AsGa (No. 216), interstitial H at the perfect screw dislocation, Burgers vector 1/2⟨110⟩, line along ⟨110⟩, core structure: glide set, reconstructed with a double period, one defect per 16.0 Å of line | DFT (r2SCAN) (remark: not checked against measurements) | transition level above the bulk valence band (+1/-1, at the core) 0.60 eV | transition level above the bulk valence band (+1/-1, in the bulk) 0.70 eV
Si(110) with a full monolayer of H, one bound to each top Si atom, C atom (in C5H3F6O2; bonded to H, O and 2 C) of reacted hexafluoroacetylacetone (enol) (turned into C5H3F6O2 (with H from the slab, on Si)), coverage 0.80 × 10¹⁴ cm⁻² | r²SCAN on r²SCAN+rVV10 geometries (remark: other products may be lower) | Bader charge of C (ground state) 0.56 e | Bader charge of C (with the core hole, counting its charge) -0.53 e | adsorbate's gain of Bader electrons with the core hole (which overstates the charge transfer) 0.16
reaction Ta((CH3)3CN)(N(CH3)2)(NH)* + H* → Ta((CH3)3CN)(NH)* + HN(CH3)2* on N-terminated ε-TaN(10-11) | RPBE//rev-vdW-DF2 (remark: this method puts whole depositions too far uphill) | reaction energy (each species adsorbed separately) 1.18 eV
monoclinic O₂Zr (No. 14), Ir(Zr), charge +3, spin 2, about C1 symmetry, nucleus: O with 1 Ir at 1.98 Å and 3 Zr at 2.21 to 2.46 Å, 1.98 Å from the atom with the most spin | r²SCAN on HSE06 geometries (remark: in a test radical the isotropic part was over 25% off the all-electron value) | isotropic ¹⁷O hyperfine coupling a -5.59 MHz | axial ¹⁷O hyperfine coupling b (A∥ = a + 2b) -2.93 MHz
ordered Mg₀.₅Zn₀.₅Se (No. 115), Pb(Zn), ordered alloy | r²SCAN+rVV10 with HSE06 band edges | zero phonon line (electron capture at charge +1) 1.91 eV | relaxation energy (electron capture at charge +1) 0.33 eV | mean phonon energy (electron capture at charge +1) 27 meV | lower bound on the Huang Rhys factor (electron capture at charge +1) 12.0 | classical barrier to nonradiative capture (electron capture at charge +1) 1.91 eV | emission width at 300 K (electron capture at charge +1) 0.32 eV
substrate-free Hf₀.₅Zr₀.₅O₂ film with a thickness of 8 cation layers, cut parallel to the (011) plane of the polar Pca21 crystal, clean slab, c as the polar axis, Hf layers alternating with Zr layers | HSE06 on r²SCAN+rVV10 geometries (remark: not checked against measurements; it may have no barrier to the lower form; only metastable) | vacuum level at the polarization's positive face minus that at its negative face -1.86 eV
beta-N₄Si₃, P(Si)-Oᵢ complex, total magnetic moment 1 μB for q = -2 and 0 μB for q = -3, metastable configuration at q = -2 | DD-r²SCAN (remark: it has rearranged away from the named sites; one charge is never the lowest (negative U)) | transition level above valence band (-2/-3) 3.83 eV | transition level below conduction band (-2/-3) 3.12 eV
glassy In₂O₃, In atom (neighbours O at 2.12, 2.14, 2.18, 2.21, 2.22 and 2.29 Å; nearest metal In at 3.00 Å; 4.63 Å from the defect) at an O vacancy with one H 3.3 Å away (charge 0; as H on metal; the missing O was bonded to 3 In; the metals nearest to the vacant site are In at 1.6 Å, In at 2.1 Å, In at 2.4 Å, In at 3.1 Å and In at 3.8 Å) | HSE06 on r²SCAN geometries (remark: not checked against measurements; a learned potential made the glass; this method's Ga and In couplings were 30 to 70% too small in two measured radicals; the isotropic part lacks core polarization; this form is never the stable one in HSE06) | isotropic ¹¹⁵In hyperfine coupling 85.0 MHz | principal ¹¹⁵In hyperfine value (smallest in size) 80.0 MHz | principal ¹¹⁵In hyperfine value (middle in size) 81.0 MHz | principal ¹¹⁵In hyperfine value (largest in size) 95.0 MHz
interstitial O near the a-Al₂O₃/a-InGa₃Zn₂O₈ interface, interface 1, 5.8 Å deep in a-InGa₃Zn₂O₈, charge +2 bonded to 1 O, charge -2 bonded to 1 Ga + 2 In + 1 Zn | TASK (remark: one site in one model; a metastable level in HSE06; the glass itself may hold the carrier; the defect moves or rebonds away from this site; its depth differs with its charge; the same calculation in HSE06 missed its lab check) | transition level above valence band of amorphous InGa3Zn2O8 (0/-1) 0.81 eV | transition level above valence band of amorphous InGa3Zn2O8 (-1/-2) 0.26 eV
missing gallium atom near the interface of amorphous HfO₂ grown on amorphous InGaZnO₄, 1.0 Å into the a-InGaZnO₄ from interface 1 | DFT (r2SCAN) (remark: one site in one model; a metastable level in HSE06; the glass itself may hold the carrier; the defect moves or rebonds away from this site; the same calculation in HSE06 missed its lab check) | transition level above valence band of amorphous InGaZnO4 (-2/-3) 1.17 eV
crystalline ZnSe (F-43m) containing 6.25 Li_Zn impurities per hundred Zn sites (1.4×10²¹ cm⁻³), non-SOC calculation, ordered array of neutral impurities, host at its undoped r2SCAN lattice constants | DFT (r2SCAN) (remark: not checked against measurements) | Fermi level below the valence band edge (undoped host with as many holes in jellium) 0.223 eV
MnCl₂(10-14), reaction Mn* + 2 Cl* + 2 iPrOH(g) → Mn vacancy + Mn(OiPr)2(g) + 2 HCl(g) at a top Mn atom (originally bonded to 5 Cl), 1.58 nm² supercell | ωB97M-V//r²SCAN+rVV10 (remark: r2SCAN+rVV10 missed its lab check on which materials etch) | overall reaction energy per atom removed 4.94 eV